Calculated properties

Q: What does r²SCAN give for Y2NiSn6 [Cmmm]?
A: The principal component of the electric field gradient at the yttrium site is -0.89 ×10²¹ V/m², the asymmetry parameter η of the Y EFG tensor is 0.52, the principal component of the electric field gradient at the nickel site is -2.47 ×10²¹ V/m², the asymmetry parameter η of the Ni EFG tensor is 0.09, the magnitude of the Ni quadrupole coupling constant is 9.69 MHz and the position of the highest-frequency peak in the nickel NQR spectrum is 4.85 MHz.

Task: estimate the r²SCAN result for HfZrC2 [P4/mmm].
Answer: bulk elastic modulus 238 GPa

Task: estimate the r²SCAN result for UTc2Cu [P4/mmm].
Answer: reflectance at 450 nm 62 %, reflectance at 550 nm 64 %, reflectance at 633 nm 64 % and reflectance at 650 nm 65 %

Task: estimate the r2SCAN+rVV10 result for Rb5CmO4 [Pmmn].
Answer: effective mass of holes in the a direction 9.7 m₀ and m_h* (∥ c) 10 m₀

Task: estimate the HSE result for CsK2PtO2 [Pnnm].
Answer: calculated minimum direct band gap 1.69 eV

Q: What does r²SCAN give for Fr3IO5 [Cmcm]?
A: The heat of formation is -1.2 eV/atom.

Q: What does r²SCAN give for NdCu9Sn4 [I4/mcm]?
A: The NN Cu–Cu separation is 2.51 Å, the Cu–Sn nearest-neighbor distance is 2.57 Å and the Nd–Sn nearest-neighbor distance is 3.48 Å.

Task: estimate the r2SCAN+rVV10 result for KCuPuTeS2 [P21/m].
Answer: average QTAIM atomic volume of K 20.9 Å³, average QTAIM atomic volume of Cu 14.5 Å³, average QTAIM atomic volume of Pu 19.5 Å³, average QTAIM atomic volume of Te 41.9 Å³ and average QTAIM atomic volume of S 30.7 Å³

Q: What does r²SCAN give for ZnGa3Al12 [P4/mmm]?
A: The elastic shear modulus is 29.5 GPa, the Young's modulus E is 79.3 GPa, the Poisson ratio is 0.34, the theoretical density is 3.88 g/cc, the modulus of hydrostatic compression is 84.1 GPa and the universal anisotropy index (5G_V/G_R + K_V/K_R − 6) is 0.05.

Task: estimate the r2SCAN+rVV10 result for TiPtBi [R-3m].
Answer: ħω_p (intraband, unscreened) 2.39 eV, minimum unscreened ħω_p over polarizations 1.59 eV, lowest plasmon energy 14.02 eV, α_s (opaque sample) 50 %, visible light transmittance of a 10 nm film 18 % and spectral width of the indefinite-permittivity range 0.09 eV

Task: estimate the r²SCAN result for Y3SnB [Pm-3m].
Answer: N(E_F) with SOC 0.26 per eV per atom

Q: What does r²SCAN give for Ta4InC3 [P63/mmc]?
A: The average QTAIM atomic volume of Ta is 12.7 Å³, the average QTAIM atomic volume of In is 21.9 Å³ and the average QTAIM atomic volume of C is 11.3 Å³.

Q: What does r2SCAN+U give for Y2CoO5 [Pnma]?
A: The Y 4d partial density of states at the Fermi level per eV per Y atom is 0.008, the Co 3d partial density of states at the Fermi level per eV per Co atom is 0.16 and the O 2p partial density of states at the Fermi level per eV per O atom is 0.14.

Q: What does r²SCAN give for MgScAlO4 [Imma]?
A: The number of electrons in occupied 3d states per Sc atom is 1.2, the barycentre of the filled part of the Sc 3d band referenced to the valence band edge E_v is -2.64 eV, the number of electrons in occupied 3p states per Al atom is 0.7, the barycentre of the filled part of the Al 3p band referenced to the valence band edge E_v is -3.16 eV, the number of electrons in occupied 2p states per O atom is 5.2 and the barycentre of the filled part of the O 2p band referenced to the valence band edge E_v is -1.99 eV.

Q: What does r²SCAN give for Sr2Au3Zn4Ga [P-4m2]?
A: The principal component of the electric field gradient at the strontium site is 2.05 ×10²¹ V/m², the asymmetry parameter η of the Sr EFG tensor is 0.30, the magnitude of the Sr quadrupole coupling constant is 15.1 MHz, the position of the highest-frequency peak in the strontium NQR spectrum is 2.50 MHz, the principal component of the electric field gradient at the gallium site is -5.28 ×10²¹ V/m² and the asymmetry parameter η of the Ga EFG tensor is 0.00.

Task: estimate the r²SCAN result for NiCu2Au [Pmmm].
Answer: average QTAIM atomic volume of Ni 11.5 Å³, average QTAIM atomic volume of Cu 10.9 Å³ and average QTAIM atomic volume of Au 17.5 Å³